Compound  Space group  Case  Method  Remark  Quadrupole coupling constant CQ(²⁷Al) [MHz]  Integrated spin magnetization in the atom's Voronoi volume [electrons]
w-aluminium nitride  -  magnesium substitutional on aluminum neighboring a magnesium substitutional on aluminum, charge +1, spin 3/2, about C1 symmetry, nucleus: Al with 4 N at 1.87 to 1.90 Å, 3.75 Å from the atom with the most spin  PBEsol on HSE06 geometries  not a gapped ground state in this method  3.22  0.000
alpha-Al2O3  R-3c  interstitial Ru, charge 0, spin 1, about S6 symmetry, nucleus: Al with 6 O at 1.84 to 2.13 Å and 1 Ru at 2.20 Å, 2.2 Å from the atom with the most spin, mean of 2 alike  r2SCAN on HSE06 geometries  the ground state is unsure  -10.3  -0.010